- In₂SSeTe (space group Cm, no. 8), 2D sheet, 1 monolayer: LDA (remark: doubtful) electron work function 5.19 eV
- LaAg₃In₂ (space group P6₃/mmc, no. 194): PET-OMAD-S (machine-learned potential) min. optical phonon freq. at Γ (imag. as negative) 19.76 cm^-1
- CaNi₂P₂O₈ (space group R-3, no. 148), neutral oxygen vacancy (3-fold site), 52-atom supercell, elemental reference states: LDA (remark: doubtful: it includes the strain energy of another functional's geometry) defect formation enthalpy ΔH_f 4.21 eV
- LiCaAs (space group P4/nmm), (100) surface, 10.5 Å film: LDA calculated band gap 0.80 eV
- Ta2Nb2Ru (space group I4/mmm), (101) surface, 9.4 Å film: HSE DOS within ~0.2 eV of E_F 0.460 states/eV per atom
- ordered In₀.₅Ga₀.₅P₀.₂₅As₀.₇₅ (space group Cmm2, no. 35), germanium replacing indium, 1 out of 8: HSE calculated widest band gap in the vicinity of the Fermi level 0.624 eV, calculated energy of the lowest unoccupied state relative to the highest occupied state 0.000 eV
- Ru₇IrSi₈ (space group Fmmm, no. 69): r²SCAN a-axis length 5.843 Å, b 8.257 Å, cell parameter along the c axis 16.55 Å
- SrSnS₃ (11-20) surface (space group R-3, no. 148), 10.2-Å-thick slab: r²SCAN ionization potential (IP) 6.05 eV
- Sc4Ru2ZnGa (space group R-3m), (11-20) surface, 9.1 Å film: r²SCAN calculated band gap 0.00 eV
- ilmenite-type ZnTiO3 (space group R-3), (10-11) surface, 8.4 Å film: HISS calculated E_g^dir 5.344 eV; vs experiment: bulk ZnTiO3 (R-3): band gap = 3.06 eV
- PbSnS₂ (space group Pmmn, no. 59): r²SCAN (remark: doubtful: it includes the strain energy of another functional's geometry) heat of formation -0.53 eV atom⁻¹
- VHfNbC₃ (space group P3m1, no. 156), neutral hafnium vacancy, simulation box of 24 atoms: r²SCAN DOS within ~0.4 eV of E_F 0.338 states/eV per atom
- LaY₂Fe₄Ni₅ (space group C2, no. 5): BEEF-vdW magnetic moment 0.82 μ_B/atom
- ordered W₀.₅Mo₀.₅S₀.₅Se₁.₅ (space group P2₁/m, no. 11), 2D sheet, 2L: GGA-PBEsol ionization potential (IP) 4.91 eV
- Mn₂AuS₄ (space group Fd-3m, no. 227): optPBE-vdW DOS within ~0.4 eV of E_F 0.543 states/eV per atom, spin polarisation near the Fermi level -64.86 %, largest single-site spin moment (m_max) 2.365 Bohr magnetons
- MgSn2O5 (space group Cmc21): HSE calculated widest band gap in the vicinity of the Fermi level 3.601 eV, calculated energy of the lowest unoccupied state relative to the highest occupied state 3.601 eV
- La₂Al₂Ge (1 0 0) surface (space group Cmcm, no. 63), 4.1-Å-thick slab: GGA-PBEsol (remark: doubtful: the cells may differ in a second way, such as a distortion that only some of them made, so their differences needn't come from the stated change) electron work function 3.13 eV
- KCl₂ (0 1 0) surface (space group C2/m, no. 12), 10.8-Å-thick slab: GGA-PBEsol ionization potential (IP) 5.44 eV
- Zr₂WTiTe₈ (space group C2/m, no. 12): optB86b-vdW (remark: doubtful: it includes the strain energy of another functional's geometry) heat of formation -0.56 eV atom⁻¹
- Sn₅Ge₉ (space group Imm2, no. 44), silicon replacing germanium (site 7 of 9), 1 out of 18: HSE DOS within ~0.4 eV of E_F 0.048 states/eV per atom
- YSn₃, (111) surface slab, with a thickness of about 11 Å: r²SCAN electron work function 3.89 eV
- Co₆ZnCd₂Si₃ (space group Cmmm, no. 65): r2SCAN+rVV10 average volume per atom 11.8 Å³ per atom
- ordered Hf₀.₅Zr₃.₅FeNiAs₂ (space group Cm, no. 8): PET-OMat-S (machine-learned potential) heat of formation -0.77 eV atom⁻¹
- ordered CdSi₀.₅Ge₀.₅P₁.₅As₀.₅ (space group P1, no. 1): PET-MAD-S 1.6 (machine-learned potential) heat of formation -0.21 eV atom⁻¹